ωB97X-D3(BJ) gives the addition channel of the gas-phase RuO$_4$ + BH$_3$ reaction leading to RuH(O)$_3$(BH$_2$O) a Ru partial charge in the first reactant (Hirshfeld scheme) of 1.07 e, a length of the boron–hydrogen bond that reacts in the second reactant of 1.20 angstrom, a Mayer bond order of the second reactant's reacting boron–hydrogen bond of 0.98 and a Hirshfeld partial charge on the B atom of the second reactant of 0.18 e.

hybrid DFT (HSE06) predicts that an Al-on-Sc substitution in cubic Sc$_2$O$_3$ (lowest formation energy configuration for each q) (remark: the supercell may bias an open shell's anisotropy; not checked against measurements) has a ΔE$_{form}$ at ε$_{vol}$ = -1.5% (hydrostatic), q = -1, E$_F$ at VBM of -96 meV, a ΔE$_{form}$ at ε$_{vol}$ = +1.5% (hydrostatic), q = -1, E$_F$ at VBM of 88 meV, a change in defect formation energy at -2% biaxial strain in the (001) plane, most favorable orientation, charge state -1, Fermi level at the VBM of -213 meV, a change in defect formation energy at +2% biaxial strain in the (001) plane, most favorable orientation, charge state -1, Fermi level at the VBM of 37 meV, a strain-induced shift in formation energy for the lowest-energy defect orientation, uniaxial stress along [110], -1% strain, q = -1, E$_F$ = E$_{VBM}$ of -60 meV and a strain-induced shift in formation energy for the lowest-energy defect orientation, uniaxial stress along [110], +1% strain, q = -1, E$_F$ = E$_{VBM}$ of -10 meV.

RPBE//r²SCAN+rVV10 gives the reaction Zr* + F* + SiBr4(g) → ZrBr* + SiFBr3(g) at a top Zr atom (originally bonded to 6 F) on (100)-oriented β-ZrF$_4$ surface (surface unit cell of 1.54 nm²) (remark: not checked against measurements) a ligand-uptake reaction energy of -0.04 eV.

HSE06 on r²SCAN geometries gives an O atom (neighbours Zn at 1.92 Å (which has 4 O), Zn at 2.07 Å (5 O), In at 2.15 Å (5 O), In at 2.24 Å (6 O); 2.36 Å from the defect) with the most spin in its sphere at interstitial H (charge 0; as H on metal; nearest metals Zn at 1.7 Å, In at 1.9 Å, In at 2.8 Å, Zn at 2.9 Å and Zn at 3.0 Å) in amorphous phase of In-Ga-Zn-O with 3:1:2 cation stoichiometry (remark: a learned potential made the glass; the structure isn't a minimum in HSE06; this form is never the stable one in HSE06) a ¹⁷O isotropic hfcc of -13.1 MHz, a smallest-magnitude principal value of the ¹⁷O hyperfine tensor of 22.7 MHz, a principal value of A(¹⁷O) with the second-largest magnitude of 23.4 MHz and a principal value of A(¹⁷O) with the largest magnitude of -85.4 MHz.

DFT (r2SCAN) predicts that an O atom (bonded to 3 In, 1 Ga and 1 Zn; 2.75 Å from the defect) at interstitial H (charge -1; as a hydroxyl; nearest metals Zn at 2.5 Å, Zn at 2.6 Å, In at 2.6 Å, In at 2.8 Å and Ga at 2.9 Å) in amorphous form of InGaZnO$_4$ (remark: not checked against measurements; a learned potential made the glass; metals trap two of the electrons, and in HSE06 such forms are almost never as stable as charge +1; includes a lasting rearrangement of the glass; without the cell's charged background, about 0.2 eV higher per unit of positive charge; with the core hole its sign may differ) has an initial-state O 1s core-level shift (CLS) from the mean O binding energy in the defect-free film of -0.40 eV and a defect-induced initial-state shift in the O 1s binding energy of the same atom of -0.49 eV.

transition-state theory on PBE0-D3(BJ) gives the gas-phase reaction ZrI4 + H2S → ZrI3(SH) + HI (remark: not checked against measurements; the saddle lies below the separated products; the barrier from the reactants' complex may be much higher) a log10 of the rate per molecule in s⁻¹ at a co-reactant partial pressure of 100 Pa and 200 °C of -2.3, a log10 of the rate per molecule in s⁻¹ at a co-reactant partial pressure of 100 Pa and 300 °C of -1.3 and a log10 of the rate per molecule in s⁻¹ at a co-reactant partial pressure of 100 Pa and 400 °C of -0.6.

ωB97X-D3(BJ) predicts that the gas-phase oxidative addition of HI to RhCl(CO) to form RhHClI(CO) has a Rh partial charge in the first reactant (Hirshfeld scheme) of 0.40 e, a length of the iodine–hydrogen bond that reacts in the second reactant of 1.61 angstrom, a Mayer bond order of the second reactant's reacting iodine–hydrogen bond of 0.99 and a Hirshfeld partial charge on the I atom of the second reactant of -0.06 e.

HSE06-D3(BJ)//r²SCAN+rVV10 predicts that the reaction N-H* + Ru(EtCp)(dmpd) → N-Ru(EtCp)* + Hdmpd (first ligand exchange; dmpd = 2,4-dimethylpentadienyl) on β-Si3N4(0001) with 6.0 NH2 and 6.0 NH per nm² (1.50 nm² cell) (remark: r2SCAN+rVV10 missed its lab check on barriers) has a transition-state energy relative to the adsorbed state of 1.96 eV, an E$_{TS}$ relative to separated reactants of 1.16 eV, a ΔE‡_rev (adsorbed products) of 0.47 eV and an overall activation energy, largest rise from any state to a later one, with desorption included of 1.97 eV.

r²SCAN+rVV10//rev-vdW-DF2 predicts that CH$_3$CNHCH$_2$ on Ru(0001) (remark: the same calculation in rev-vdW-DF2 missed its lab check) has an energy of formation from CH$_4$(g), NH$_3$(g) and H$_2$(g) of 2.32 eV.

DFT (r2SCAN) predicts that interstitial H in amorphous In-Ga-Zn oxide (In:Ga:Zn = 1:1:2) (remark: a learned potential made the glass; not checked against measurements) has a standard deviation over sites of the lowest single-hop barrier for proton transfer to another O, charge +1 of 0.22 eV.

LAK + Landauer transport predicts that Cu at the Σ3 (110) twist grain boundary in bcc Mo (substituting for Mo, 4.75 solute atoms per nm²) (remark: the same calculation in r2SCAN missed its lab check on pure metals' clean boundaries; may not be converged) has an additional specific resistance due to the solute of 0.112 fΩ m², a specific resistance of 0.903 fΩ m², an average probability of electron reflection of 50.1 % and an area-normalized Landauer conductance of 0.5547 ×10¹⁵ S/m².

ωB97M-V//ωB97X-D3(BJ) gives the gas-phase dissociative electron attachment e⁻ + GaHMe → GaH⁻ + CH3 (remark: not checked against measurements) a 0 K thermochemical limit for the reaction of 1.38 eV.

optB88-vdW//r²SCAN+rVV10 predicts that the reaction HfCl4 → HfCl3* + Cl* at a full inhibitor layer of butanethiol (bound by BuSH → C4H9* + S* + ½ H2; 2.7 per nm²), less one molecule per cell, on bare tungsten(110) (1.48 nm² surface unit cell) (remark: not checked against measurements) has an energy of the adsorbed products relative to the separated reactants of -2.34 eV.

LC-ωPBE-D3(BJ)/SMD//B3LYP-D4 gives the aqueous cleavage of the Si-N bond of SiH(OH)2-NHSiH3 (a cluster model of silicon nitride) by H3PO4 (3 further explicit waters, etchant at 1 mol/L, an alternative to the lowest path found, associative path) (remark: this method missed its lab check; ωB97M-V's Si-N barriers are far below those from measured etch rates) a ΔG‡ at 25 °C (maximum rise in G from the reactants or any prior minimum) of 47.8 kJ/mol.

TASK on r²SCAN geometries gives B-substituted SiGe (F-43m, 3.12% B occupancy on the Si site, 7.3×10²⁰ cm⁻³) (ordered-alloy model without spin-orbit coupling, periodic arrangement of neutral dopant atoms, undoped bulk r2SCAN cell dimensions) (remark: not checked against measurements) a folding-corrected band slope dE/dk at the Fermi surface relative to the undoped band's of 1, a spectral weight of the band crossing E$_F$ after unfolding of 99 %, a projection of the band onto B atoms at the Fermi surface of 1.7 % and a contribution of the replaced host atom to the band at the Fermi surface before doping of 1.2 %.

HSE06 on r²SCAN geometries predicts that an H atom (neighbours Zn at 1.64 Å (which has 3 O), Zn at 1.70 Å (3 O); nearest O at 2.74 and 2.75 Å; H at 2.15 Å) at an O vacancy holding two H (charge 0; as two H on metals; the missing O was bonded to 1 In and 3 Zn; nearest metals Zn at 1.9 Å, Zn at 2.1 Å, Zn at 2.2 Å, In at 2.3 Å and Zn at 3.0 Å) in amorphous In-Zn-O with In:Zn = 1:3 (remark: such values missed their lab check, which had only other elements; a learned potential made the glass) has a ²H quadrupole coupling C_Q (eQV_zz/h) of 0.078 MHz and an electric field gradient asymmetry parameter of 0.21.

scalar-relativistic r²SCAN predicts that an isolated pair of neutral Mg and V atoms (lowest electronic state found) has a HOMO energy at 0.45 Å of -3.63 eV, a HOMO energy at 0.5 Å of -3.96 eV, a HOMO energy at 0.6 Å of -4.27 eV, a HOMO energy at 0.7 Å of -4.24 eV, a HOMO energy at 0.8 Å of -3.94 eV and a HOMO energy at 0.9 Å of -3.03 eV.

hybrid DFT (HSE06) predicts that a C-on-N substitution in AlN (charge 0, spin 1/2, about Cs symmetry, nucleus: N with 4 Al at 1.89 to 1.92 Å, 3.01 Å from the atom with the most spin, mean of 2 alike) has a ¹⁴N isotropic hyperfine coupling constant of 5.59 MHz, a ¹⁴N anisotropic hyperfine constant b (A∥ = a + 2b) of 2.72 MHz, a quadrupolar coupling constant C$_Q$ for nitrogen-14 of 0.24 MHz, an asymmetry parameter η of 0.54, a Voronoi spin population of the atom of 0.049 electrons and a s-orbital spin population in the atom's PAW sphere of 0.003 electrons.

DFT (PBEsol) predicts that Rh on Ni's site in NiAl (space group Pm-3m) (remark: not checked against measurements) has a relative formation energy of Rh (most stable site = 0) under extreme Ni-rich conditions, at which a native defect forms at no energy cost of 0.00 eV, a relative formation energy of Rh (most stable site = 0) under extreme Al-rich conditions, at which a native defect forms at no energy cost of 0.00 eV and a defect formation energy relative to the lowest-energy Rh site, with chemical potentials halfway between their extremes of 0.00 eV.

HISS predicts that an O vacancy near the interface of amorphous Al2O3 on amorphous InGaZnO4 (4.2 Å into the amorphous Al2O3 from interface 2, at a site bonded to 3 Al, Fermi level at the VBM of amorphous InGaZnO4, against O2 molecules) (remark: one site in one model; not checked against measurements) has an E$_{form}$(q = +1) of 2.22 eV.

HSE06 on r²SCAN geometries gives an O atom (bonded to 2 In and 1 Ga; 2.67 Å from the defect) at an O vacancy holding two H (charge +2; as one H on metal and a hydroxyl; the missing O was bonded to 3 In and 1 Ga; nearest metals Ga at 1.8 Å, In at 2.3 Å, In at 2.3 Å, In at 2.3 Å and In at 3.5 Å) in amorphous phase of In-Ga-Zn-O with 5:1:3 cation stoichiometry (remark: such values missed their lab check; a learned potential made the glass) a ¹⁷O NMR quadrupolar coupling parameter C_Q of 5.13 MHz.

ωB97M-V//ωB97X-D3(BJ) gives gaseous V(OMe)2⁺ (triplet, cation of: dimethoxovanadium) (remark: the singlet is spin-contaminated, so the true gap is probably about twice this) a singlet–triplet electronic energy gap (E$_S$ − E$_T$) of 0.43 eV.

HSE06 on r²SCAN geometries gives an O atom (bonded to 3 In and 1 Zn; 2.87 Å from the defect) at interstitial H (charge +1; as a hydroxyl; nearest metals Ga at 2.3 Å, Zn at 2.5 Å, In at 2.7 Å, Ga at 2.7 Å and Zn at 2.8 Å) in amorphous phase of In-Ga-Zn-O with 2:1:1 cation stoichiometry (remark: such values missed their lab check; a learned potential made the glass) a ¹⁷O NMR quadrupolar coupling parameter C_Q of 2.64 MHz.

B2GP-PLYP-D3(BJ)//ωB97X-D3(BJ) gives the gas-phase ion-pair formation e⁻ + SiCl3(OSiMe3) → SiCl3⁻ + OSiMe3⁺ (rearranged) + e⁻ (remark: not checked against measurements) a 0 K thermochemical limit for the reaction of 8.99 eV.

r²SCAN with half a core hole predicts that an O atom (neighbours Ga at 1.85 Å (which has 4 O), Ga at 1.97 Å (5 O), Ga at 2.13 Å (6 O)) in amorphous form of Ga$_2$O$_3$ (quenched structure 3, no defects, broadening of 1 eV, energy axis shifted so the ZnO peak matches experiment) (remark: such values missed their lab check; a learned potential made the glass) has an onset energy of the oxygen K-edge NEXAFS spectrum at the 0.25 Mb level of 532.77 eV, a center of gravity of the O K-edge absorption from 528 to 548 eV of 538.93 eV, an O K-edge XAS peak position (1st of 3 peaks) of 534.7 eV, an O K-edge absorption peak energy (2nd of 3 peaks) of 538.6 eV and an O K-edge absorption peak energy (3rd of 3 peaks) of 540.9 eV.

PBE0-D3(BJ) predicts that gaseous BMe3(CO) has a closest B-C separation between the central atom and its ligands of 1.552 angstrom, a longest B-C bond length, centre to ligand of 1.631 angstrom, an IAO charge on the central B of 0.01 e and a Bader partial charge on the B centre of 1.85 e.

r²SCAN+rVV10 gives CHF3 adsorbed on Si(100)-(2×1), with one F on each dimer atom (coverage 0.85 per nm², intact) a deformation energy of the surface of 0.01 eV, an E$_{def}$(adsorbate) of 0.01 eV, an interaction energy between the distorted adsorbate and distorted surface of -0.37 eV, a non-local dispersion part of the adsorption energy of -0.18 eV, a ΔE$_{ZPE}$ on adsorption of 0.02 eV and a highest adsorbate harmonic frequency of 3142 cm-1.

rev-vdW-DF2 gives the transition-state structure for B diffusing into Al$_3$Sc(111) (Al/Sc termination) (1.1 boron atoms nm⁻², on the path linking the energetically preferred shallow (≤ 2.15 Å) and deeper (2.15–4.3 Å) subsurface positions) a maximum host-atom displacement of 0.53 angstrom and an energy penalty for host lattice deformation of 1.06 eV.

ωB97X-D3(BJ) gives gaseous InH(NMe2)2⁻ (doublet, anion of: bis(dimethylamido)hydridoindium) an energy of zero-point vibrations of 4.514 eV.

r²SCAN with spin–orbit coupling gives orthorhombic NbNiTe$_5$ (space group #63) (r2SCAN-relaxed structure, a < b < c) (remark: without dispersion, so weakly bound layers or chains may lie too far apart) a specific Sharvin conductance, (001) plane of 0.167 ×10¹⁵ S/m², a specific Sharvin conductance, (100) plane of 0.272 ×10¹⁵ S/m², a specific Sharvin conductance, (010) plane of 0.0616 ×10¹⁵ S/m², a specific Sharvin conductance, (110) plane of 0.264 ×10¹⁵ S/m², a specific Sharvin conductance, (101) plane of 0.269 ×10¹⁵ S/m² and a specific Sharvin conductance, (011) plane of 0.125 ×10¹⁵ S/m².

TASK on r²SCAN geometries predicts that P63mc 4H-SiC with 0.781% substitution of C by Sn (3.8×10²⁰ cm⁻³) (periodic supercell, dopant charge state q = 0, h site next to 4 Si, undoped r2SCAN cell parameters, site point group 3m, SOC not included) (remark: not checked against measurements; another form is close in energy, and other methods may prefer it) has a zone-folding-corrected conduction-band group velocity relative to the undoped band's, at the Fermi level that one electron per dopant would give of 0.94, a fraction of spectral weight remaining in the unfolded conduction band at the one-electron-per-dopant filling level of 76 %, a Sn character of the CB (at E$_F$ for 1 e⁻ per dopant) of 2.7 % and a percentage contribution of the replaced atom to the undoped conduction band, at the level it would fill to if each dopant gave one electron of 0.2 %.

r²SCAN-D4//ωB97X-D3(BJ) predicts that gaseous FeF(CO)3 (name: tricarbonylfluoroiron) (remark: not checked against measurements) has a vertical detachment energy of the anion of 3.16 eV.